Calculated properties

With scalar-relativistic LDA, we obtain for an isolated pair of neutral Tc and Lu atoms (lowest electronic state found, classical scattering by the repulsive part of the potential, by centre-of-mass energy) (remark: not checked against measurements) a MTCS at 100 eV of 4.53 Å², a MTCS at 300 eV of 3.09 Å², a MTCS at 1000 eV of 1.85 Å² and a MTCS at 3000 eV of 1.05 Å².

With LDA, we obtain for Mg/Ti co-substituted wurtzite GaN with cation-site fractions of 12.5% Mg and 12.5% Ti (fully relaxed, single Ga36Mg6Ti6N48 SQS) (remark: the same calculation in r2SCAN+rVV10 missed its lab check) a high-frequency relative permittivity ε_∞ perpendicular to c of 6.09 and an extraordinary component of the high-frequency dielectric tensor, E ∥ c of 6.41.

With r2SCAN, we obtain for V_O near the m-HfO2(001)/a-SiO2 interface (interface 2, depth 0.6 Å into a-SiO2, CN(Hf) = 1, CN(Si) = 1) (remark: one site in one model; the same calculation in HSE06 missed its lab check) a U_eff (q = 0) of 2.04 eV and a U_eff (q = -1) of 0.54 eV.

With r2SCAN-D4//ωB97X-D3(BJ), we obtain for the gas-phase dissociative ionization e⁻ + MoO2Cl(OMe) → MoO2Cl + OCH3⁺ (rearranged) + 2 e⁻ (remark: not checked against measurements) a thermodynamic threshold energy at 0 K of 11.61 eV.

Calculations on an In atom (bonded to 6 O; 3.80 Å from the defect) at an O vacancy holding one H (charge +1; as H on metal; the missing O was bonded to 4 In; nearest metals In at 2.1 Å, In at 2.2 Å, In at 2.3 Å, In at 3.0 Å and Ga at 3.3 Å) in amorphous In-Ga oxide (In:Ga = 3:1) with HSE06 on r2SCAN geometries (remark: such values missed their lab check, which had only other elements; a learned potential made the glass) yield an indium-115 quadrupolar coupling C_Q of 300 MHz.

Calculations on the gas-phase reaction between MoCl5 and SiCl3 yielding MoCl4 and SiCl4 by abstraction with ωB97X-D3(BJ) yield a Mo Hirshfeld charge (first product) of 0.61 e, a d(Si–Cl) of the new bond in the second product of 2.02 angstrom, a Si–Cl Mayer bond order in the second product (new bond) of 1.25 and a Hirshfeld atomic charge of Si in the second reaction product of 0.34 e.

With LC-ωPBE, we obtain for O vacancy near the amorphous SiO2/amorphous InGaZnO4 interface (model 2) (5.4 Å into the amorphous SiO2 from interface 1, total charge 0, reaction: Si-Si + a free H atom → Si• + H-Si, or a bridge of H) (remark: one path at one site in one model; not checked against measurements) an energy of the final state relative to the neutral site alone and a free H atom of -0.85 eV.

With HSE06 on r2SCAN geometries, we obtain for an O atom (bonded to 3 In and 1 Zn; 3.08 Å from the defect) at an O vacancy (charge 0; the missing O was bonded to 4 In; nearest metals In at 1.6 Å, In at 2.0 Å, In at 2.2 Å, In at 2.6 Å and Ga at 3.7 Å) in amorphous indium gallium zinc oxide with an atomic ratio of In:Ga:Zn = 4:1:1 (remark: such values missed their lab check; a learned potential made the glass; it may ionize in a larger cell) a ¹⁷O NMR quadrupolar coupling parameter C_Q of 3.19 MHz.

Calculations on the gas-phase dissociation Si(OH)(OtBu) → Si(OtBu) + OH with PBE0-D3(BJ)//ωB97X-D3(BJ) (remark: not checked against measurements) yield a bond dissociation energy at 0 K of 5.11 eV.

Calculations on an O atom (neighbours Ga at 1.84 Å (which has 3 O), Zn at 1.94 Å (4 O), Zn at 1.95 Å (4 O), Zn at 2.36 Å (5 O); 3.33 Å from the defect) at an O vacancy (charge 0; the missing O was bonded to 2 Ga and 3 Zn; nearest metals Zn at 1.7 Å, Ga at 1.7 Å, Ga at 2.3 Å, Zn at 2.4 Å and Zn at 2.5 Å) in underdense amorphous InGaZnO4 of density 5.53 g/cm³ with HSE06 on r2SCAN geometries (remark: such values missed their lab check; a learned potential made the glass) yield a ¹⁷O NMR quadrupolar coupling parameter C_Q of 3.42 MHz and an electric-field-gradient (EFG) asymmetry η of 0.69.

Calculations on F adsorbed on clean TiN(100), coverage 8.4 nm⁻² (periodic surface cell, 0.71 nm² in area) with rev-vdW-DF2//r2SCAN+rVV10 yield a vacuum level relative to the Fermi level of 6.70 eV and a shift in work function (ΔΦ) caused by the surface modification of 3.51 eV.

With B3LYP-D4/C-PCM with no outer waters, we obtain for [Ru(C6H6O7)(H2O)4]+ in aqueous media (octahedral, doublet, ligand bound by 1 alcohol O and 1 carboxyl O, protonated at carboxyl O ×2; ligand, in any protonation state: citrate) a harmonic wavenumber of the highest-frequency mode of 3806 cm^-1.

Calculations on a Zn atom (bonded to 4 O; 4.00 Å from the defect) at an O vacancy (charge +2; the missing O was bonded to 3 In and 1 Zn; nearest metals Zn at 1.9 Å, In at 2.3 Å, In at 2.6 Å, In at 2.7 Å and In at 3.2 Å) in a-InZnO (In:Zn = 2:1) with r2SCAN (remark: such values missed their lab check; a learned potential made the glass) yield a QCC C_Q for Zn-67 of 29.8 MHz and an electric-field-gradient (EFG) asymmetry η of 0.35.

With r2SCAN, we obtain for the Σ27 (115)[1-10] symmetric tilt grain boundary in fcc Cu (remark: may depend on the cell's size) a r_void,max (void center to nearest nucleus) of 1.90 angstrom.

With PBEsol, we obtain for the Si adatom on Ni/Si-terminated MnP-type NiSi(010) (ideal cut) (remark: not checked against measurements; its lowest form is Si on Ni's site plus Ni adatom; this ideal face wouldn't be stable in equilibrium) an effective energy of formation at 300 °C with respect to the bulk stoichiometric crystal of -0.19 eV.

Calculations on a free pair of neutral hydrogen and palladium atoms (lowest-energy state found, with respect to the isolated atoms) with scalar-relativistic ωB97M-V (remark: not checked against measurements) yield an interaction energy ΔE_int at 1.2 Å of -0.692 eV and an interaction energy ΔE_int at 1.3 Å of -1.608 eV.

With rev-vdW-DF2, we obtain for SiH3_ad on the Si termination of tetragonal MoSi2(112) already bearing Mo adatoms at an areal density of 19.4 nm⁻² (slab area 1.24 × 10⁻¹⁴ cm² per cell) (remark: this method missed its lab check on clean surfaces; the surface itself rearranges; an adsorbed state may be short-lived) a formation energy relative to SiH4(g) and H2(g) of -2.57 eV and a change in adsorption energy relative to the clean surface (positive = weaker binding) of -1.79 eV.

With r2SCAN + T-matrix and Boltzmann transport, we obtain for the Be(C) defect in 4H-SiC (4H, [Be_C(k)] = 1×10²⁰ cm⁻³, q = +4, Be atom relaxed off-site, akin to an interstitial–vacancy complex, electron–phonon scattering not included) (remark: this method missed its lab check on dopants that give free carriers) a mode-averaged phonon scattering rate at 2 THz due solely to defect-induced mass disorder of 0.00079 ns⁻¹, a mode-averaged phonon scattering rate at 3 THz due solely to defect-induced mass disorder of 0.0040 ns⁻¹, a mode-averaged phonon scattering rate at 4 THz due solely to defect-induced mass disorder of 0.013 ns⁻¹, a mode-averaged phonon scattering rate at 6 THz due solely to defect-induced mass disorder of 0.070 ns⁻¹, a mode-averaged phonon scattering rate at 8 THz due solely to defect-induced mass disorder of 0.27 ns⁻¹ and a mode-averaged phonon scattering rate at 12 THz due solely to defect-induced mass disorder of 0.49 ns⁻¹.

With harmonic transition-state theory on rev-vdW-DF2, we obtain for CH2C(C)CH2* → CH2C(C)CH* + H* on Ru(10-15) (remark: this method missed its lab check on barriers) a log10 of the rate constant of the forward reaction in s⁻¹ at 200 °C of 1.8, a log10 of the rate constant of the forward reaction in s⁻¹ at 300 °C of 3.8, a log10 of the rate constant of the forward reaction in s⁻¹ at 400 °C of 5.3 and a log₁₀(k_−1/s⁻¹), reverse step, per site with θ = 1 for each reacting adsorbate, T = 300 °C of 7.6.

Calculations on a Ga atom (bonded to 4 O at 1.81 to 1.93 Å) (the higher in coupling of 2 such) in a-Ga2O3 (quenched sample no. 2, free of defects) with r2SCAN with semicore states (remark: such values missed their lab check; a learned potential made the glass) yield a C_Q(⁷¹Ga) of 24.4 MHz.

Calculations on the third transition state in the aqueous cleavage of the Hf-O bond of Hf(OH)3-OZr(OH)3 (a cluster model of doped or mixed HfO2) by F⁻ (3 further explicit waters, etchant at 1 mol/L, a path on which the metal first binds the new group; at this point: Hf-O breaks) with B3LYP-D4/C-PCM yield a Hf–O distance to the leaving group of 3.149 angstrom and a magnitude of the imaginary frequency ν‡ of 102 cm^-1.

With r2SCAN+rVV10, we obtain for an unsupported 8-cation-layer HfO2 (010) slab cleaved from the antipolar Pbca phase (indices based on a 10.0 × 5.2 × 5.0 Å unit cell, bare surfaces) (remark: not checked against measurements) an effective coordination number (ECN) in cation layer 1 from the surface, top and bottom averaged of 5.2, an effective coordination number (ECN) in cation layer 2 from the surface, top and bottom averaged of 6.7, an effective coordination number (ECN) in cation layer 3 from the surface, top and bottom averaged of 6.9 and an effective coordination number (ECN) in cation layer 4 from the surface, top and bottom averaged of 6.9.

Calculations on a pseudomorphic Al film on Pt(100) with RPBE (remark: the same calculation in r2SCAN+rVV10 missed its lab check on wetting) yield a layer 1 addition energy per atom, relative to the equilibrium bulk metal (negative: wets) of -1.23 eV, a formation energy per atom of monolayer 2 relative to the unstrained bulk metal of -0.28 eV, a formation energy per atom of monolayer 3 relative to the unstrained bulk metal of -0.01 eV, a first-monolayer wetting energy per unit area relative to the bulk metal (negative = wetting) of -2.48 J m-2, a binding energy per atom of the first monolayer relative to free atoms (positive = bound) of 4.39 eV and an energy per atom for the first ML to go subsurface, under the outermost substrate layer of -1.49 eV.

Calculations on Hf_Si-V_Si pair in hafnium silicide HfSi2 (Cmcm) with RPBE + transition-state theory with r2SCAN vibrations (remark: the same calculation in r2SCAN missed its lab check on diffusion in compounds) yield a base-10 logarithm of the a-axis defect diffusivity in cm²/s at 300 °C of -13.5.